amorphous GeSe2, reaction Se-Se + H2S → Se-SH + H-Se of one molecule with one Se-Se bond, at one 2.36 Å bond picked as typical, with the attacked Se bonded to 1 Ge and 1 Se, and the leaving Se to 1 Se and 1 Ge at an angle of 101° to the bond, before the molecule comes
functional: r2SCAN+rVV10
remark: a learned potential made the glass
Bader charge on Se at the site of attack: -0.23 e
AIM charge on the departing selenium atom: -0.23 e

amorphous As2Se3, reaction Se-Se + HF → Se-F + H-Se of one molecule with one Se-Se bond, at one 2.35 Å bond picked for a low transition state, with the attacked Se bonded to 1 Se and 1 As, and the leaving Se to 1 Se and 1 As at an angle of 92° to the bond, before the molecule comes
functional: r2SCAN+rVV10
remark: a learned potential made the glass
Bader charge on Se at the site of attack: -0.16 e
AIM charge on the departing selenium atom: -0.16 e